Computed values

According to HSE06@PBE, a sheet of InS (+0.5% biaxial strain in its plane) has a VBM depth below vacuum of 6.17 eV.
At the PET-OMAD-S (machine-learned potential) level, Mg2GaVP4 (magnesium gallium vanadium phosphide) (I-4) shows an elastic stiffness c44 of 17.68 GPa, a νH of 0.383, a longitudinal sound velocity vl (polycrystalline) of 5.702 km/s, a vt (polycrystal) of 2.480 km/s and a θD from elastic constants of 298.1 K.
At the DFT-PBEsol level, CsRbW4O12 (cesium rubidium tungsten oxide) (F-43m) shows a density of states N(E) averaged over approximately EF ± 0.4 eV of 0.504 states/eV per atom.
According to rigid-ion Morse (force field), Ti3SiO8 (Cmmm) has a V/N of 9.9 Å^3/atom.